Calculated properties

Within r²SCAN, Sc4RuPd3(110) in No. 123 (film thickness 9.1 Å) is found to have a surface energy of 1.5 J/m^2.
Within HSE12, Y3AsS2(11-20) in No. 164 (film thickness 3.9 Å) (remark: doubtful: it includes the strain energy of another functional's geometry) is found to have a surface energy of 1.2 J/m^2.
UFe2Si2(100) in No. 139 (film thickness 3.9 Å) was studied in PET-OMat-S (machine-learned potential), where its surface energy equals 1.7 J/m^2.
HfGa2(100) in No. 65 (film thickness 5.9 Å) was studied in GGA-PBEsol, where its surface energy equals 1.7 J/m^2.
The (10-10) surface of Na2ThF6 in P321 (10.4 Å film) was studied in OFR2 (remark: doubtful: it includes the strain energy of another functional's geometry), where its surface energy equals 0.3 J/m^2.
Hf2Au3(100) in No. 129 (film thickness 8.8 Å) was studied in LDA (remark: doubtful: it includes the strain energy of another functional's geometry), where its surface energy equals 2.3 J/m^2.
Within GGA-PBEsol, MgZrPdAg(110) in No. 216 (film thickness 13.9 Å) is found to have a surface energy of 1.4 J/m^2.
Within PET-OMAD-S (machine-learned potential), Pb2SnSSe2(100) in No. 44 (film thickness 8.5 Å) is found to have a surface energy of 0.3 J/m^2.